First-principles data

compound & symmetry & case & method & DFT formation energy E_form (BEEF-vdW) [eV atom⁻¹] & BEEF-vdW ensemble standard deviation of the formation energy [eV atom⁻¹] & spread in the energy relative to the mixture of competing phases [meV atom⁻¹] & fraction of ensemble samples in which its formation from the competing phases is energetically favourable [%] \\
\hline
NiPd2Te2 & No. 72 & compare: mixture & BEEF-vdW & -0.282 & 0.116 & 45 & 50 \\
Mg3PtAl3Ge2 & P-62m & compare: mixture & BEEF-vdW & -0.407 & 0.135 & 59 & 62 \\
CoSbS & No. 198 & compare: mixture & BEEF-vdW & -0.281 & 0.116 & 137 & 77 \\
Sc2RuSi2 & No. 12 & compare: mixture & BEEF-vdW & -0.855 & 0.103 & 28 & 27 \\